Computed values

compound, case, theory, remark, activation energy relative to the separately adsorbed reactants [eV]
reaction Ir(acac)(CO)2* + O* → Ir(CH3C(O)CC(CH3)O)(CO)2* + OH* on Ir(111) precovered with 5.0 O per nm², "1.61 nm² cell, acac: acetylacetonate", r2SCAN+rVV10//rev-vdW-DF2, the same calculation in rev-vdW-DF2 missed its lab check on clean surfaces' barriers, 1.78
CHCHCCH* + O* → CHCCHC* + OH* on Ru(10-11), -, RPBE//rev-vdW-DF2, -, 1.42
CHCHCHCHCCHC* + O* → CCHCHCHCCHC* + OH* on Rh(111), -, optB88-vdW//rev-vdW-DF2, the same calculation in rev-vdW-DF2 missed its lab check, 1.49
the reaction CH3C(CH2)CH2* + O* → tmm* + OH* on Mo(111), tmm: trimethylenemethane, rev-vdW-DF2, this method missed its lab check, 0.80
the reaction Al(N(CH3)2)2* + TaBr5* → Al(N(CH3)2)2Br* + TaBr4* on Al-terminated Al3Ta(110), -, optB88-vdW//rev-vdW-DF2, "the same calculation in rev-vdW-DF2 missed its lab check; only an estimate, as no saddle converged; further bonds break past the saddle", 0.03